First-principles data

With DD-r2SCAN, we obtain for the Mg-Ti pair (Mg_Hf–Ti_Hf) in monoclinic hafnium dioxide (net spin moment: 0 μB for charge -2, 1 μB for charge -3) (remark: the pair isn't bound at some charges; such values missed their lab check) an emission bandwidth at 0 K for electron capture by a center of charge -2 of 0.61 eV.